| compound | symmetry | system | method | remark | result |
|---|---|---|---|---|---|
| hafnium titanium germanide (HfTiGe4) | #38 | - | the bands' velocities (r2SCAN, with PBEsol's spin-orbit correction) | - | plasma energy in r2SCAN 2.96 eV |
| V5C2 | C2/c | - | r2SCAN | - | net magnetic moment 0.00 μB per atom |
| In3AgP2Te2(0 0 1) surface | #115 | - | r2SCAN+rVV10 | - | surface energy 0.34 J/m² |
| lithium nickel oxide (Li3Ni5O10) | #1 | - | Boltzmann equation in r2SCAN+U | without scattering by spins | ratio of the best direction's lattice thermal conductivity to the worst's at 300 K by the Boltzmann equation in r2SCAN+U 5.00; lattice thermal conductivity in its worst direction at 300 K by the Boltzmann equation in r2SCAN+U 2.71 W/(m K); mean lattice thermal conductivity in r2SCAN+U at 300 K 9.54 W/(m K) |
| In4HgAs4Se | #160 | - | HSE06 | - | theoretical band gap 0.24 eV |
| Gd2W3O12 (gadolinium tungstate) | #60 | - | HSE06 | - | theoretical least direct gap 6.24 eV |
| Ti3CO3 | P21/m | (001) surface | r2SCAN | - | surface energy 0.84 J/m² |
| Er3CSe2 | #71 | - | r2SCAN | - | volume 20.6 Å³ per atom |
| sodium cadmium indium telluride (NaCd2InTe4) | #82 | - | r2SCAN+rVV10 | - | theoretical band gap 1.18 eV |
| FeLaTeO6 | #163 | - | r2SCAN | - | volume 13.6 Å³ per atom |
| zirconium titanium nitride (Zr2TiN) | #71 | - | r2SCAN | - | formation energy -1.04 eV per atom |
| Ba-Ag-Au compound BaAg2Au3 | #63 | - | r2SCAN | - | net magnetic moment 0.00 μB per atom |
| TaMo7 | P4/mmm | - | r2SCAN | - | theoretical band gap 0.00 eV |
| NbV2O7 | Pa-3 | - | r2SCAN | - | formation energy -2.66 eV per atom |
| Sr5Mo2N7 | P-1 | (111) surface | r2SCAN+rVV10 | - | ionization potential 1.69 eV |
| Fe10OF19 | #38 | - | r2SCAN+U | - | formation energy -2.48 eV per atom |